DFT results

Within DFT (r2SCAN), the magnesium mercury zinc sulfide MgHg₂ZnS₄ [R3m] is found to have a volume of 23.5 Å³ per atom.
CdZn₃Be₂S₄Te₂ [P1] was studied in PET-MAD-S 1.6+D3(BJ) (machine-learned potential), where its shear modulus (Hill average) equals 33.46 GPa, its Young's modulus (Hill average) equals 86.13 GPa, its highest zone-centre vibration of the computed cell equals 568.0 cm⁻¹, its Poisson's ratio (Hill average) equals 0.287, its longitudinal speed of sound in a polycrystal equals 4.871 km/s and its transverse speed of sound in a polycrystal equals 2.661 km/s.
the W-Pt-Ni compound WPt₂Ni [I4/mmm] (lattice parameters set to TaPt₂Ni values) was studied in rev-vdW-DF2, where its net moment equals 0.00 μB per atom.
AlGaNP [Pmc2₁] (at 3 GPa) was studied in PBEsol on HSE06 bands with spin–orbit coupling, where its electron mobility at 300 K (mean over directions) equals 737.5 cm²/(V s) and its hole mobility at 300 K (mean over directions) equals 100.9 cm²/(V s).
Within PBEsol+DMFT, the cobalt zirconium tantalum silicide Co₄ZrTaSi₄ [Cmmm] is found to have a largest lasting moment of a d shell in the paramagnet of 0.119 μB, a largest instantaneous moment of a d shell of 1.342 μB and a mass enhancement of the quasiparticles of 1.216.
Within DFT (r2SCAN), magnesium metagermanate [R32] (remark: doubtful) is found to have a hole mass (harmonic mean over directions) of 2.597 m_e.
AlSiP [R3m] was studied in optB88-vdW (remark: doubtful: it includes the strain energy of another functional's geometry), where its energy of formation equals -0.45 eV per atom.
Within SevenNet-l3i5 (machine-learned potential), the yttrium aluminum carbide Y₆Al₂C [Fm-3m] is found to have a shear modulus (Hill average) of 18.01 GPa, a Young's modulus (Hill average) of 48.75 GPa, an elastic constant C11 of 72.92 GPa, an elastic constant C12 of 46.70 GPa, an elastic constant C44 of 22.28 GPa and a Poisson's ratio (Hill average) of 0.353.
Al₂GaB₂As₅ [R3m] was studied in DFT (LDA), where its volume equals 18.7 Å³ per atom.
the tantalum titanium vanadium nitride Ta₃TiV₂N₆ [P-6] was studied in DFT (r2SCAN), where its density of states within about 0.4 eV of the Fermi level equals 0.169 states/eV per atom.
Al₂NP [P3m1] was studied in vdW-DF2, where its calculated band gap equals 0.15 eV.
the magnesium mercury zinc selenide MgHg₂Zn₂Se₅ [I-4m2] was studied in LAK, where its calculated smallest direct gap equals 0.885 eV.
molybdenum triselenide [Im-3] was studied in GAM, where its volume equals 23.2 Å³ per atom.
Hg₃MgSeTe₃ [R3m] (biaxially strained by -0.8% in the (0001) plane) was studied in DFT (PBEsol), where its calculated band gap equals 0.00 eV.
Within r²SCAN+D3(BJ), the vanadium molybdenum niobium sulfide VMoNbS₆ [Cm] (biaxially strained by +1% in the (001) plane) is found to have a lowest optical phonon at the zone centre (negative if imaginary) of 120.9 cm⁻¹.
Within SevenNet-l3i5 (machine-learned potential), the Ru-Ga compound Ru₂Ga₃ [I4/mmm] is found to have a shear modulus (Hill average) of 23.68 GPa, a Young's modulus (Hill average) of 67.73 GPa, an elastic constant C11 of 176.4 GPa, an elastic constant C12 of 160.7 GPa, an elastic constant C13 of 133.4 GPa and an elastic constant C33 of 255.4 GPa.